We ran DFT-r2SCAN on V2Zn5Pt (C222) and found that its DOS within ~0.2 eV of E_F is 0.577 states/eV per atom, its spin polarisation in the vicinity of the Fermi level is 43.54 % and its maximum local spin moment is 2.022 μB.
When NaMnSe2 (I-4m2) is calculated with DFT-PBEsol, the DOS within ~0.2 eV of E_F is 0.345 states/eV per atom, the mean Fermi velocity ⟨v_F⟩ is 3.859 10⁵ m/s, the spin polarisation in the vicinity of the Fermi level is 98.89 % and the maximum local spin moment is 3.640 μB.
When ordered Ga0.5Al0.5P0.25Sb0.25As0.5 (Fmm2) is calculated with DFT-PBEsol, the heat of formation is -0.32 eV/atom.
When ScFeCo2C (P4/mmm) is calculated with rev-vdW-DF2, the atomic volume is 10.9 A^3/atom.